{"compound": "MoP4", "space_group": "C2/c", "system": "holes", "method": "HSE06 with spin–orbit coupling", "absolute Seebeck coefficient S(T = 900 K) at doping level N = 1e+18 cm⁻³ [μV/K]": -27, "absolute Seebeck coefficient S(T = 900 K) at doping level N = 1e+19 cm⁻³ [μV/K]": -11, "absolute Seebeck coefficient S(T = 900 K) at doping level N = 1e+20 cm⁻³ [μV/K]": 99, "absolute Seebeck coefficient S(T = 900 K) at doping level N = 1e+21 cm⁻³ [μV/K]": 68}
{"compound": "O7 Sn1 Ti3", "space_group": "P21/m", "system": "n-type carriers", "method": "HSE06 with spin–orbit coupling", "absolute Seebeck coefficient S(T = 900 K) at doping level N = 1e+18 cm⁻³ [μV/K]": -811, "absolute Seebeck coefficient S(T = 900 K) at doping level N = 1e+19 cm⁻³ [μV/K]": -613, "absolute Seebeck coefficient S(T = 900 K) at doping level N = 1e+20 cm⁻³ [μV/K]": -415, "absolute Seebeck coefficient S(T = 900 K) at doping level N = 1e+21 cm⁻³ [μV/K]": -218}
{"compound": "Ba1 In2 La2 S7", "space_group": "Pbam", "system": "holes", "method": "r2SCAN with spin–orbit coupling", "absolute Seebeck coefficient S(T = 900 K) at doping level N = 1e+18 cm⁻³ [μV/K]": 722, "absolute Seebeck coefficient S(T = 900 K) at doping level N = 1e+19 cm⁻³ [μV/K]": 524, "absolute Seebeck coefficient S(T = 900 K) at doping level N = 1e+20 cm⁻³ [μV/K]": 331, "absolute Seebeck coefficient S(T = 900 K) at doping level N = 1e+21 cm⁻³ [μV/K]": 160}
{"compound": "O4 Pt1 Zn2", "space_group": "P4322", "system": "holes", "method": "HSE06 with spin–orbit coupling", "absolute Seebeck coefficient S(T = 900 K) at doping level N = 1e+18 cm⁻³ [μV/K]": 812, "absolute Seebeck coefficient S(T = 900 K) at doping level N = 1e+19 cm⁻³ [μV/K]": 614, "absolute Seebeck coefficient S(T = 900 K) at doping level N = 1e+20 cm⁻³ [μV/K]": 416, "absolute Seebeck coefficient S(T = 900 K) at doping level N = 1e+21 cm⁻³ [μV/K]": 220}